wurtzite ZnO doped with 66.7% Mg on the cation sites, (0001) film at +1% biaxial strain, one quasi-random Mg32Zn16O48 cell by r2SCAN+rVV10 → volume per cation site 23.58 Å³, c/a ratio 1.529, mean internal parameter u 0.3948, mean in-plane stress (positive if tensile) 1.7 GPa
amorphous In2O3, O atom (bonded to 3 In; 2.87 Å from the defect) at interstitial H (charge +1; as a hydroxyl; nearest metals In at 2.6 Å, In at 2.7 Å, In at 2.8 Å, In at 2.9 Å and In at 3.1 Å) by DFT (r2SCAN) (remark: not checked against measurements; a learned potential made the glass; without the cell's charged background, about 0.2 eV higher per unit of positive charge; with the core hole its sign may differ) → initial-state O 1s binding-energy shift (relative to its element's mean in the defect-free film) 0.13 eV, initial-state O 1s binding-energy shift (relative to the same atom without the defect) 0.21 eV
SiHN(CH3)2* dissociation to SiN(CH3)2* + H* at the (110) surface of molybdenum by harmonic transition-state theory on RPBE//rev-vdW-DF2 → log10 of the forward rate constant in s⁻¹ (200 °C) 13.0, log10 of the forward rate constant in s⁻¹ (300 °C) 13.0, log10 of the forward rate constant in s⁻¹ (400 °C) 13.0, log10 of the backward rate constant in s⁻¹ (300 °C, per site at unit coverages) 9.6
one Zn atom on a suspended graphene membrane with a four-atom pore made by removing one C and the three atoms bonded to it by rev-vdW-DF2 on r2SCAN+rVV10 geometries (remark: the same calculation in r2SCAN+rVV10 missed its lab check) → binding energy (at its deepest site, against the free atom, positive if bound) 0.13 eV, energy relative to an adatom on the pristine sheet (at its deepest site) 0.00 eV
transition state in the aqueous oxidation of the Al-Sb bond of Al(OH)2(H2O)-SbH2 (a cluster model of AlSb) by Br2, 3 further explicit waters, etchant at 1 mol/L, one-step oxidation; at this point: Sb-Br forms, Al-Sb breaks and Br-Br breaks by ωB97M-V/SMD//B3LYP-D4 → Al-Sb Wiberg bond order (bond to the leaving group) 0.27, intrinsic atomic orbital charge on the central Al 1.47 e, intrinsic atomic orbital charge on the leaving Sb -0.47 e
bare Ru(0001) slab, Si atom (bonded to F and 3 C) of intact adsorbed SiMe3F, coverage 0.99 per nm² by r2SCAN ΔSCF on r2SCAN+rVV10 geometries (remark: not checked against measurements; at best metastable, as a reacted form is lower) → initial-state part of the Si 2p3/2 shift (relative to Si bonded to F and 3 C in gaseous SiMe3F, after adding the adsorbate-free surface's work function) 1.28 eV
amorphous In-Ga-Zn oxide (In:Ga:Zn = 1:1:4), O atom (neighbours Zn at 1.94 Å (which has 3 O), Zn at 1.95 Å (4 O), In at 2.07 Å (6 O), Zn at 2.17 Å (5 O); 3.28 Å from the defect) at an O vacancy (charge +1; the missing O was bonded to 4 Zn; nearest metals Zn at 1.8 Å, Zn at 1.9 Å, Zn at 2.0 Å, Zn at 3.0 Å and Zn at 3.3 Å) by LAK on r2SCAN geometries (remark: a learned potential made the glass; it may ionize in a larger cell; this form is never the stable one in HSE06) → net s spin on the atom (in its PAW sphere) 0.006 electrons, net p spin on the atom (in its PAW sphere) 0.033 electrons
germanium-I, F interstitial complexed with C at a substitutional site (F_i–C_Ge), at the measured lattice, charge +1, atom: F with 2 Ge at 1.88 to 1.94 Å, part of the defect by r2SCAN ΔSCF (remark: such values missed their lab check, which had only other elements; one k-point can split like atoms by about 0.3 eV) → core-level F 1s binding-energy shift (relative to interstitial F at charge -1) 3.91 eV, initial-state part of the F 1s shift (relative to interstitial F at charge -1) 3.49 eV, final-state (screening) part of the F 1s shift (relative to interstitial F at charge -1) 0.42 eV